PBEsol on HSE06 geometries predicts that Tc at the Al position in α-Al2O3 (charge +3, spin 1/2, about C1 symmetry, nucleus: Al with 6 O at 1.81 to 2.08 Å, 3.61 Å from the atom with the most spin) has a ²⁷Al nuclear quadrupole coupling constant (NQCC) of 4.42 MHz and a ∫(ρ↑ − ρ↓) dV over the atom's Voronoi cell of 0.006 electrons.

HSE06 gives the Y-vacancy pair (Y_Al–V_N) in wurtzite AlN (charge 0, spin 1/2, about Cs symmetry, nucleus: Al with 3 N at 1.86 to 1.93 Å, 2.98 Å from the atom with the most spin, mean of 2 alike) (remark: the sign means little, as η is near 1) a ²⁷Al nuclear quadrupole coupling constant (NQCC) of -5.76 MHz and an electric field gradient asymmetry parameter of 0.93.